BaCeI2Br2 (C2/c, No. 15) by r²SCAN+U → magnitude of CQ(I) 150 MHz, highest NQR transition frequency for I 44.3 MHz, EFG tensor eigenvalue Vzz for Br -8.69 ×10²¹ V/m², electric field gradient asymmetry η at the bromine nucleus 0.40, magnitude of CQ(Br) 64.8 MHz, highest NQR transition frequency for Br 33.3 MHz
Sr2Ti2O5 (Cmmm, No. 65) by r²SCAN+U → magnitude of CQ(Ti) 18.2 MHz, highest NQR transition frequency for Ti 3.56 MHz
BaNi2As4 (Fddd, No. 70) by DFT-r2SCAN → magnitude of CQ(Ni) 6.02 MHz, highest NQR transition frequency for Ni 3.17 MHz, EFG tensor eigenvalue Vzz for As -18.4 ×10²¹ V/m², electric field gradient asymmetry η at the arsenic nucleus 0.89, magnitude of CQ(As) 138 MHz, highest NQR transition frequency for As 77.7 MHz
SrSb2F12 (C2, No. 5) by r²SCAN+rVV10 → magnitude of CQ(Sb) 66.7 MHz, highest NQR transition frequency for Sb 19.8 MHz
BaSrSb (P4/nmm) by r²SCAN+rVV10 → magnitude of CQ(Sr) 31.2 MHz, highest NQR transition frequency for Sr 5.20 MHz, EFG tensor eigenvalue Vzz for Sb 2.60 ×10²¹ V/m², electric field gradient asymmetry η at the antimony nucleus 0.00, magnitude of CQ(Sb) 34.2 MHz, highest NQR transition frequency for Sb 10.2 MHz
Ti2CuZn (P4/mmm) by DFT-r2SCAN → magnitude of CQ(Cu) 0.701 MHz, highest NQR transition frequency for Cu 0.350 MHz, EFG tensor eigenvalue Vzz for Zn -1.59 ×10²¹ V/m², electric field gradient asymmetry η at the zinc nucleus 0.00, magnitude of CQ(Zn) 4.68 MHz, highest NQR transition frequency for Zn 1.40 MHz
SrCr2F6 (C2/m, No. 12) by r²SCAN+U → magnitude of CQ(Cr) 17.8 MHz, highest NQR transition frequency for Cr 8.93 MHz
erniggliite (Tl2SnAs2S6) by r²SCAN+rVV10 → magnitude of CQ(As) 143 MHz, highest NQR transition frequency for As 71.3 MHz, EFG tensor eigenvalue Vzz for S -14.3 ×10²¹ V/m², electric field gradient asymmetry η at the sulfur nucleus 0.97, magnitude of CQ(S) 24.0 MHz, highest NQR transition frequency for S 13.8 MHz
Zr3CuAl3Ge2 (P-62m) by DFT-r2SCAN → magnitude of CQ(Cu) 10.9 MHz, highest NQR transition frequency for Cu 5.46 MHz, EFG tensor eigenvalue Vzz for Al 1.22 ×10²¹ V/m², electric field gradient asymmetry η at the aluminum nucleus 0.99, magnitude of CQ(Al) 4.33 MHz, highest NQR transition frequency for Al 1.15 MHz
Ba2BiInSe5 (Cmc21, No. 36) by r²SCAN+rVV10 → magnitude of CQ(In) 132 MHz, highest NQR transition frequency for In 20.5 MHz
YZrCu2Ga2 (P-6m2) by DFT-r2SCAN → magnitude of CQ(Ga) 40.6 MHz, highest NQR transition frequency for Ga 20.3 MHz
VNiPd6 (P4/mmm) by DFT-r2SCAN → magnitude of CQ(Ni) 42.3 MHz, highest NQR transition frequency for Ni 21.1 MHz
NaTl2AsCl6 (R-3, No. 148) by r²SCAN+rVV10 → magnitude of CQ(Cl) 24.2 MHz, highest NQR transition frequency for Cl 12.1 MHz
Eu2TiSbO7 (Ima2, No. 46) by DFT-r2SCAN → magnitude of CQ(Sb) 95.5 MHz, highest NQR transition frequency for Sb 28.4 MHz
Mn2Ni4Zn2C (I4/mmm, No. 139) by DFT-r2SCAN → magnitude of CQ(Ni) 10.3 MHz, highest NQR transition frequency for Ni 5.52 MHz, EFG tensor eigenvalue Vzz for Zn 0.76 ×10²¹ V/m², electric field gradient asymmetry η at the zinc nucleus 0.00, magnitude of CQ(Zn) 2.25 MHz, highest NQR transition frequency for Zn 0.676 MHz
rhombohedral barium bismuthate (R-3, No. 148) by DFT-r2SCAN → magnitude of CQ(O) 6.67 MHz, highest NQR transition frequency for O 2.00 MHz
Ba4SbAs2 (I-42d, No. 122) by r²SCAN+rVV10 → magnitude of CQ(Sb) 19.7 MHz, highest NQR transition frequency for Sb 5.91 MHz, EFG tensor eigenvalue Vzz for As -3.36 ×10²¹ V/m², electric field gradient asymmetry η at the arsenic nucleus 0.21, magnitude of CQ(As) 25.3 MHz, highest NQR transition frequency for As 12.7 MHz
EuScIn6 (P4/mmm) by DFT-r2SCAN → magnitude of CQ(Sc) 6.11 MHz, highest NQR transition frequency for Sc 1.31 MHz
K2SrMgBi2 (Pmc21, No. 26) by r²SCAN+rVV10 → magnitude of CQ(Mg) 3.48 MHz, highest NQR transition frequency for Mg 0.954 MHz
MgCrSi2O6 (Pbca) by r²SCAN+U → magnitude of CQ(Cr) 16.8 MHz, highest NQR transition frequency for Cr 8.82 MHz
La2NiPd3Al4 (P-4m2, No. 115) by DFT-r2SCAN → magnitude of CQ(Ni) 6.47 MHz, highest NQR transition frequency for Ni 3.23 MHz
NaCuZrSe3 (Pnma, No. 62) by DFT-r2SCAN → magnitude of CQ(Cu) 10.8 MHz, highest NQR transition frequency for Cu 5.42 MHz, EFG tensor eigenvalue Vzz for Zr -2.70 ×10²¹ V/m², electric field gradient asymmetry η at the zirconium nucleus 0.49, magnitude of CQ(Zr) 11.5 MHz, highest NQR transition frequency for Zr 3.31 MHz
SrNi2Al9 (I41/amd) by DFT-r2SCAN → magnitude of CQ(Ni) 3.17 MHz, highest NQR transition frequency for Ni 1.62 MHz
KPaS2 (R-3m) by r²SCAN+rVV10 → magnitude of CQ(S) 0.508 MHz, highest NQR transition frequency for S 0.285 MHz
CuInUSe3 (Cmcm) by r²SCAN+rVV10 → magnitude of CQ(In) 25.5 MHz, highest NQR transition frequency for In 4.17 MHz
RbKIn2Cl4 (P2/m, No. 10) by r²SCAN+rVV10 → magnitude of CQ(K) 0.357 MHz, highest NQR transition frequency for K 0.189 MHz
Sr3ZnPtO6 (R-3c, No. 167) by DFT-r2SCAN → magnitude of CQ(Zn) 11.0 MHz, highest NQR transition frequency for Zn 3.29 MHz, EFG tensor eigenvalue Vzz for O 10.3 ×10²¹ V/m², electric field gradient asymmetry η at the oxygen nucleus 0.45, magnitude of CQ(O) 6.34 MHz, highest NQR transition frequency for O 1.83 MHz
Eu(BH4)3 (Fm-3c) by DFT-r2SCAN → magnitude of CQ(H) 0.121 MHz, highest NQR transition frequency for H 0.096 MHz
Ni2CuZn5 (I4/mmm) by DFT-r2SCAN → magnitude of CQ(Cu) 16.6 MHz, highest NQR transition frequency for Cu 8.28 MHz
MnNiRhPt (Pmmm, No. 47) by DFT-r2SCAN → magnitude of CQ(Ni) 5.13 MHz, highest NQR transition frequency for Ni 2.74 MHz, EFG tensor eigenvalue Vzz for Rh -3.13 ×10²¹ V/m², electric field gradient asymmetry η at the rhodium nucleus 0.37
CrMn2AsN (I-42m) by DFT-r2SCAN → magnitude of CQ(Mn) 66.1 MHz, highest NQR transition frequency for Mn 19.6 MHz, EFG tensor eigenvalue Vzz for N 0.00 ×10²¹ V/m²
MgZnTe2 (Pna21) by r²SCAN+rVV10 → magnitude of CQ(Zn) 0.294 MHz, highest NQR transition frequency for Zn 0.083 MHz